DFT results

Compound & Symmetry & Case & Theory & Remark & Result \\
\hline
NbAlSr$_2$O$_6$(100) & #225 & - & HSE06, as a correction to r²SCAN & from the mean of two faces 2.1 eV apart; about 1.5 eV more on a face of like energy & electron affinity (EA) from the HSE06 hybrid functional 1.29 eV; IP (HSE06, most stable facet) 5.91 eV \\
ScGdO$_2$(01$\bar{1}$2) & #166 & - & HSE06, as a correction to r²SCAN & - & electron affinity (EA) from the HSE06 hybrid functional 2.04 eV; IP_HSE06 2.63 eV \\
two-layer pseudowollastonite (CaSiO$_3$) & - & (10$\bar{1}$) surface & HSE06, as a correction to r²SCAN & - & electron affinity (EA) from the HSE06 hybrid functional 1.98 eV; IP_HSE06 8.52 eV \\
Ca$_4$LuO$_{10}$B$_3$(010) & #8 & - & HSE06, as a correction to r²SCAN & from the mean of two faces 0.8 eV apart; a learned potential puts a cut that couldn't be used 0.33 J/m² lower & electron affinity (EA) from the HSE06 hybrid functional 0.78 eV; IP_HSE06 7.02 eV \\
orthorhombic perovskite InBiO$_3$(110) & #33 & - & HSE06, as a correction to r²SCAN & about 0.7 eV more on a face of like energy; a learned potential puts a cut that couldn't be used 0.13 J/m² lower & electron affinity (EA) from the HSE06 hybrid functional 1.95 eV; IP_HSE06 6.12 eV \\
W$_2$Zn$_3$O$_9$(101) & #11 & - & HSE06, as a correction to r²SCAN & - & electron affinity (EA) from the HSE06 hybrid functional 2.81 eV; IP_HSE06 8.06 eV \\
HfNdSbO$_6$(11$\bar{2}$2) & #149 & - & HSE06, as a correction to r²SCAN & about 1.9 eV less on a face of like energy; 4f levels left out & electron affinity (EA) from the HSE06 hybrid functional 2.50 eV; IP_HSE06 7.74 eV \\
Sc$_2$YN$_3$(10$\bar{1}$2) & #164 & - & HSE06, as a correction to r²SCAN & - & electron affinity (EA) from the HSE06 hybrid functional 2.96 eV; IP (HSE06, most stable facet) 3.86 eV \\
TmAuW2O8 & P2/c & (010) surface & HSE06, as a correction to r²SCAN & 4f levels left out & electron affinity (EA) from the HSE06 hybrid functional 4.74 eV; IP (HSE06, most stable facet) 7.71 eV \\
TmAuMo2O8 & Pmmn & (001) surface & HSE06, as a correction to r²SCAN & 4f levels left out & electron affinity (EA) from the HSE06 hybrid functional 4.01 eV; IP (HSE06, most stable facet) 7.95 eV \\
YLa$_3$O$_6$(21$\bar{3}$4) & #148 & - & HSE06, as a correction to r²SCAN & - & electron affinity (EA) from the HSE06 hybrid functional -0.01 eV; IP (HSE06, most stable facet) 5.38 eV \\
Zr$_3$SiO$_8$(001) & #121 & - & HSE06, as a correction to r²SCAN & about 0.4 eV less on a face of like energy & electron affinity (EA) from the HSE06 hybrid functional 3.04 eV; IP_HSE06 8.70 eV \\
Mo$_2$Ba$_3$O$_9$(01$\bar{1}$2) & #167 & - & HSE06, as a correction to r²SCAN & - & electron affinity (EA) from the HSE06 hybrid functional 2.60 eV; IP_HSE06 6.96 eV \\